{"compound": "diamond (C)", "system": "As(C)", "method": "HSE06", "remark": "a less sure level; may be too deep; the host's gap may be too narrow; this method missed its lab check", "(0/+1) donor level above the valence band [eV]": 4.85, "donor ionization energy (0/+1) [eV]": 0.45}
{"compound": "amorphous Ga-Zn-O with Ga:Zn = 1:1", "system": "Zn atom (neighbours O at 1.86, 1.87 and 2.02 Å; nearest metal Zn at 2.79 Å; 1.94 Å from the defect) at an O vacancy (charge +1; the missing O was bonded to 1 Ga and 2 Zn; nearest metals Ga at 1.6 Å, Zn at 1.9 Å, Zn at 1.9 Å, Zn at 3.4 Å and Zn at 3.5 Å)", "method": "HSE06 on r2SCAN geometries", "remark": "a learned potential made the glass; this form is never the stable one in HSE06", "local s spin magnetization inside the PAW sphere [electrons]": 0.011, "atomic p spin population (PAW sphere) [electrons]": 0.021, "net spin of d character in the atom's projector augmented-wave sphere [electrons]": 0.014}
{"compound": "amorphous Ga-Zn-O with Ga:Zn = 1:5", "system": "metal with a share of the trapped electrons at an O vacancy holding one H (charge -1; with two electrons trapped on metals)", "method": "LAK ΔSCF on r2SCAN geometries", "remark": "not checked against measurements; a learned potential made the glass; some sites may ionize in a larger cell; most sites are probably less stable than at charge +1", "intersite spread in the chemical shift of the Zn 2p photoelectron binding energy (1σ, restricted to the 9 sites where that atom is Zn) [eV]": 0.37}
{"compound": "amorphous Ga-Zn oxide (Ga:Zn = 5:1)", "system": "Ga atom (bonded to 4 O; 3.80 Å from the defect) at an O vacancy holding one H (charge -1; as H on metal; the missing O was bonded to 3 Ga; nearest metals Ga at 1.6 Å, Ga at 1.8 Å, Ga at 2.1 Å, Ga at 3.4 Å and Ga at 3.4 Å)", "method": "r2SCAN", "remark": "such values missed their lab check; a learned potential made the glass; metals trap two of the electrons, and in HSE06 such forms are almost never as stable as charge +1", "NQCC C_Q for Ga-71 [MHz]": -19.4, "asymmetry ηQ of the quadrupole coupling tensor": 0.31}
{"compound": "Sc adatom on CsCl-structured ScAl(100) with Al termination", "system": "without reconstruction, thermodynamically most stable termination", "method": "r2SCAN", "remark": "not checked against measurements; its lowest form is Sc on Al's site plus Al adatom; uses lower magnetic states in which it wasn't relaxed", "E_f^eff at 300 °C (relative to stoichiometric bulk) [eV]": 0.71}
{"compound": "aqueous cleavage of the Si-O bond of Si(OSi(OH)3)F2-OSi(OH)3 (a cluster model of SiO2) by HF", "system": "with 3 extra explicit water molecules and 1 M etchant, via an associative route", "method": "r2SCAN-D4/SMD//B3LYP-D4", "remark": "this method missed its lab check; the change with temperature is unreliable", "log10 of the per-bond transition state theory rate in s⁻¹ at 80 °C in 1 M etchant": 7.0}
{"compound": "rearranged OH-terminated amorphous SiO2 after adsorption of 2.8 HF/nm²", "system": "simulation cell with a 1.45 nm² cross-section parallel to the surface", "method": "r2SCAN+rVV10", "remark": "a rebuilt layer, which a real surface needn't reach; from a provisional projection; one patch of a glass that a learned potential made", "average O-Si back-bond ICOHP before surface modification (bonds that stay intact, surface O that receives 1 added H) [eV]": -8.92, "ICOHP_avg,after of retained O–Si back bonds for surface O coordinated by 1 added H [eV]": -9.20}
{"compound": "clean cobalt (0001) surface", "system": "reaction Ru(tmm)(CO)3 → C7H5O3Ru* + H* (by C-H scission; Ru(tmm)(CO)3 = tricarbonyl(trimethylenemethane)ruthenium) at a full inhibitor layer of acetylacetone (enol) (bound by Hacac → C5H7O2* + ½ H2; 2.7 per nm²), 1.47 nm² slab cell, gas phase at 10 Pa", "method": "transition-state theory on r2SCAN+rVV10", "remark": "not checked against measurements; an unconfirmed saddle; assumes that the H is carried off; the inhibitors move aside, over an unknown barrier; the top may be a constrained point on the way into the layer; with estimated vibrations", "log10 of the net rate per site in s⁻¹ at 150 °C, for this reaction in the absence of competing ones": -18.0, "log10 of the net rate per site in s⁻¹ at 250 °C, for this reaction in the absence of competing ones": -14.8, "log10 of the net rate per site in s⁻¹ at 350 °C, for this reaction in the absence of competing ones": -12.7}
{"compound": "the gas-phase reaction SiMe3(NHiPr) → SiHMe3 + HN=CMe2", "method": "transition-state theory on ωB97M-V//PBE0-D3(BJ)", "remark": "not checked against measurements", "log10 of the high-pressure-limit unimolecular rate constant k∞ in s⁻¹ at 200 °C": -22.5, "log10 of the high-pressure-limit unimolecular rate constant k∞ in s⁻¹ at 300 °C": -16.3, "log10 of the high-pressure-limit unimolecular rate constant k∞ in s⁻¹ at 400 °C": -12.0}
{"compound": "w-AlN", "system": "Au(Al), charge state -2, free-carrier scattering neglected, defect concentration 1 × 10²⁰ cm⁻³, T = 300 K, RTA", "method": "PBEsol (partly with r2SCAN force constants) + T-matrix and Boltzmann transport", "remark": "the same calculation in r2SCAN missed its lab check on dopants that give free carriers; the defect's scattering is probably a little low; may not be converged in the phonon mesh; from a small supercell, whose images affect the defect strongly; rough, as an atom is too loosely held to be harmonic", "phonon frequency at 50% cumulative lattice thermal conductivity [THz]": 4.9, "Λph at 50% cumulative κph [nm]": 94}
{"compound": "AlN:Ca,Zr (4.17 and 4.17 cat%, respectively), layered hexagonal structure with the layers fixed flat", "system": "fully relaxed, single Al44Ca2Zr2N48 SQS", "method": "LDA", "remark": "the same calculation in HSE06 missed its lab check", "calculated energy gap (counting any defect levels) [eV]": 2.45}
{"compound": "Al(C2H5)Cl2 adsorbed on the Al-terminated θ-CuAl2(001) surface", "method": "rev-vdW-DF2", "ΔZPVE on adsorption [eV]": 0.01, "ΔΦ_ads at an area of 1.46 nm² per adsorbate [eV]": 0.08, "ω_max of the adsorbate (harmonic) [cm-1]": 2978}
{"compound": "neutral Li atom interacting with a neutral Ir atom in vacuum", "system": "lowest electronic state found, relative to the separated-atom limit", "method": "scalar-relativistic PBE0", "remark": "not checked against measurements", "potential energy of interaction with the atoms 0.4 Å apart [eV]": 716.4, "potential energy of interaction with the atoms 0.45 Å apart [eV]": 511.8, "potential energy of interaction with the atoms 0.5 Å apart [eV]": 372.4, "potential energy of interaction with the atoms 0.6 Å apart [eV]": 207.0}
{"compound": "Gd-substituted wurtzite Al0.67Sc0.33N (4.17% cation-site substitution)", "system": "fully relaxed, single Al30Sc16Gd2N48 SQS", "method": "PBEsol", "low-frequency dielectric constant for E ⊥ c, clamped cell": 10.38, "static dielectric constant parallel to c at constant strain, ε∥^S": 14.68}
{"compound": "bare Ru(0001) substrate", "system": "ordered monolayer of the phosphonic acid C4H11O3P (R-PO(OH)2 → RPO3H* + ½ H2, R = butyl), 3.17 molecules per square nanometre, with 1 in the computational cell", "method": "r2SCAN+rVV10 on rev-vdW-DF2 geometries", "remark": "not checked against measurements", "SAM formation energy per molecule vs the unfunctionalized surface and gas-phase precursor (negative if exothermic) [eV]": -2.61, "substrate workfunction (WF) before SAM deposition [eV]": 5.17}
{"compound": "low-density amorphous InGaZnO4 (5.24 g/cm³)", "system": "O atom (bonded to 1 In and 2 Ga at 1.81 to 2.23 Å), defect-free quenched configuration #3", "method": "r2SCAN with semicore states", "remark": "such values missed their lab check; a learned potential made the glass", "¹⁷O C_Q [MHz]": 5.23}
{"compound": "N vacancy in a stack of monoclinic HfO2(010) between TiN(001) electrodes with 3.7 more O per nm²", "system": "interface 1, first electrode layer from the oxide, 5 titanium neighbours, N = 9.4×10¹³ cm⁻²", "method": "LAK", "remark": "one site in one model; not checked against measurements", "defect formation energy, EF set by the metal electrode, μ from the total energy of the N2 molecule [eV]": 2.69}
{"compound": "free-standing TiO2 in the rutile structure (P42/mnm, (101) slab, thickness = 6 cation layers)", "system": "2×1 lateral supercell (A = 50 Å²), top and bottom surfaces each carrying 1 NH3", "method": "one-shot HSE06 on r2SCAN+rVV10 orbitals and geometries", "remark": "not checked against measurements; sensitive to the arrangement of H", "ionisation potential shift relative to the clean slab (measured from the bulk valence band maximum, averaged over the two faces) [eV]": -1.29}
{"compound": "Si0.5Ge0.5(100)(2×1) with one Cl per dimer atom", "system": "etch step (*Ge)(*GeCl)(*Si)SiCl → the surface without it + SiCl2(g) (SiCl2 leaving, with its neighbour's Cl), simulation cell with a 1.22 nm² cross-section parallel to the surface", "method": "rev-vdW-DF2//r2SCAN+rVV10", "remark": "r2SCAN+rVV10 missed its lab check on barriers; a lower path may exist; for the first to leave a perfect terrace; one random arrangement of the alloy; other bonds change too; the products lie above the transition state; the saddle covers only part of the step", "effective barrier including desorption, defined as the largest rise from any state to a later state [eV]": 3.44}
{"compound": "an O vacancy near the interface of amorphous HfO2 on amorphous SiO2", "system": "0.8 Å into the amorphous SiO2 from interface 1, total charge +2, reaction: H in the O vacancy + H on a nearby anion → the vacancy + H2", "method": "HISS", "remark": "one path at one site in one model; an end point may not be fully relaxed; may include a change elsewhere in the stack; more than one step, with one saddle converged; the path dips below its start; the reactants have a lower arrangement; not checked against measurements", "Ea,fwd [eV]": 0.38}
{"compound": "amorphous In-Ga-Zn-O (In:Ga:Zn = 1:1:4)", "system": "O atom (bonded to 1 In, 1 Ga and 1 Zn; 3.21 Å from the defect) at an O vacancy (charge 0; the missing O was bonded to 2 Ga and 1 Zn; nearest metals Ga at 1.4 Å, Ga at 1.6 Å, Zn at 1.7 Å, Ga at 3.1 Å and Ga at 3.5 Å)", "method": "HSE06 on r2SCAN geometries", "remark": "such values missed their lab check; a learned potential made the glass", "¹⁷O C_Q [MHz]": 5.37}
{"compound": "diamond cubic Si", "space_group": "Fd-3m", "system": "B(Si)–Mn(i), charge +1, C3v symmetry, local vibrational mode: the only one", "method": "r2SCAN", "harmonic wavenumber [cm-1]": 654, "harmonic mode frequency ω (64-site supercell, Brillouin zone sampled at one point) [cm-1]": 660, "harmonic LVM frequency for ¹⁰B instead of ¹¹B at the defect B site [cm-1]": 682, "harmonic frequency with one ²⁸Si atom 2.10 Å from the defect's B replaced by ³⁰Si [cm-1]": 652}
{"compound": "the reaction NH* + O* → OH* + N* on Al/Ni-terminated NiAl(110)", "method": "harmonic transition-state theory on optB88-vdW//rev-vdW-DF2", "remark": "the same calculation in rev-vdW-DF2 missed its lab check on barriers", "log10(kf/s⁻¹) at 200 °C, per site at unit coverages": -3.6, "log10(kf/s⁻¹) at 300 °C, per site at unit coverages": -0.7, "log10(kf/s⁻¹) at 400 °C, per site at unit coverages": 1.4, "log10 of the site-normalized backward rate constant in s⁻¹ at unit coverages, 300 °C": 5.9}
{"compound": "dissociation of adsorbed SiBrCl into SiBr* and Cl* on Si-terminated t-MoSi2(112) (tetragonal)", "method": "RPBE//rev-vdW-DF2", "remark": "not checked against measurements; the surface itself rearranges", "ΔEr (each adsorbed species calculated separately) [eV]": -0.41}
{"compound": "Σ27 (115)[1-10] symmetric tilt grain boundary in rock-salt TaC", "method": "RPBE", "remark": "not checked against measurements", "work of separation, W_sep [J/m²]": 2.23}
{"compound": "Al/Ta co-substituted Pca2₁ HfO2 (Al on 6.25% of cation sites, Ta on 6.25% of cation sites)", "system": "(001) film, 0% biaxial strain, one Hf28Al2Ta2O64 SQS", "method": "r2SCAN+rVV10", "effective coordination of Al atoms": 5.7, "average length of bonds to Al [Å]": 1.960, "effective coordination of Hf atoms": 6.7, "average length of bonds to Hf [Å]": 2.124, "effective coordination of Ta atoms": 6.6, "average length of bonds to Ta [Å]": 2.037}
{"compound": "gas-phase dissociative ionization e⁻ + TiCl3(acac) → TiCl2(acac)⁺ + Cl + 2 e⁻", "system": "acac: acetylacetonato", "method": "r2SCAN-D4//ωB97X-D3(BJ)", "remark": "not checked against measurements", "thermochemical threshold Eth(0 K) [eV]": 9.95}
{"compound": "clean copper (111) surface", "system": "reaction HfCp(NMe2)3 → Hf(C5H5)(NMe2)2* + NMe2* (HfCp(NMe2)3 = (cyclopentadienyl)tris(dimethylamido)hafnium) at a full inhibitor layer of acetic acid (bound by AcOH → C2H3O2* + ½ H2; 6.7 per nm²), less one molecule per cell,, 1.48 nm² slab cell, gas phase at 10 Pa", "method": "transition-state theory on rev-vdW-DF2//r2SCAN+rVV10", "remark": "not checked against measurements; a surface atom is drawn up, over an unknown barrier; from a constrained structure, not a true saddle; the inhibitors move aside, over an unknown barrier; with estimated vibrations", "log10 of the forward rate constant from the adsorbed state (s⁻¹) at 250 °C": -2.2}
{"compound": "H2O* dissociation to OH* + H* on CH2CHCH2/Mo(110) with 2.7 CH2CHCH2 species/nm²", "system": "1.12 nm² of surface per periodic cell", "method": "harmonic transition-state theory on r2SCAN+rVV10//rev-vdW-DF2", "remark": "the same calculation in rev-vdW-DF2 missed its lab check on clean surfaces' barriers", "log10 kf(200 °C) in s⁻¹": 10.1, "log10 kf(300 °C) in s⁻¹": 10.5, "log10 kf(400 °C) in s⁻¹": 10.8, "log10 of the site-normalized backward rate constant in s⁻¹ at unit coverages, 300 °C": -2.9}
{"compound": "Si27C18O45H54 model of porous organosilicate glass (SiCOH) with two methyls for every three silicon atoms", "system": "reaction Si-CH3 + HF → Si-F + CH4 of one molecule with one Si-CH3 bond, scission of a representative 1.83 Å bond, with 3 O and 1 C around the attacked silicon and 3 H and 1 Si around the leaving carbon, whose other bonds lie 110°, 110° and 112° from it", "method": "r2SCAN+rVV10", "remark": "this method missed its lab check on reaction energies; the glass is a bond-switching model", "ΔE_rxn (vs. free molecule + empty glass, by-product removed to the gas phase, negative = favourable) [eV]": -1.58}
{"compound": "the gas-phase reaction WCl5 + Si(NH2)(OSiH3)3 → W(NH2)Cl4 + SiCl(OSiH3)3", "system": "second reactant: a molecular model of an amino group on oxide; surface modeled: silicon oxynitride", "method": "ωB97X-D3(BJ)", "W-N bond length in the first product (bond formed by the reaction) [Å]": 1.89, "Mayer bond order of the new W-N bond in the first product": 1.41, "q_W (Hirshfeld, product 1) [e]": 0.55, "Si–Cl internuclear separation for the new bond in the second-listed product [Å]": 2.06, "Mayer bond order (MBO) of the newly formed Si–Cl bond in the second product": 1.12, "q_Hirshfeld(Si) at the reaction site in the second product [e]": 0.57}
{"compound": "clean tungsten (110) surface", "system": "reaction HfCp2Me2 → Hf(C5H5)2Me* + Me* (HfCp2Me2 = bis(cyclopentadienyl)dimethylhafnium) at a full inhibitor layer of 3-hexyne (bound by hexyne → C6H9* + ½ H2; 3.4 per nm²), 1.48 nm² slab cell, gas phase at 10 Pa", "method": "transition-state theory on rev-vdW-DF2//r2SCAN+rVV10", "remark": "not checked against measurements; with estimated vibrations", "activation energy of the reaction from the adsorbed state, from the local Arrhenius slope at 250 °C [eV]": 2.84, "log10 of the forward rate constant from the adsorbed state (s⁻¹) at 250 °C": -17.4, "lg of the reactive collision probability at the surface at 250 °C": -31.3}